First-principles data

Formula & System & Method & Remark & Free-hole optical mass m$_{opt}$ [m0] & Bare plasma frequency ω$_{p}$ [eV] \\
\hline
Si3Ge (P-4m2) with In on 12.5% of the Ge sites (1.5×10²¹ cm⁻³) & ordered alloy, periodic array of neutral dopants, at the undoped r2SCAN lattice, no spin-orbit coupling & r²SCAN & the same calculation in HSE06 missed its lab check; the mass is rough, as the band is strongly mixed & 0.381 & 2.34 \\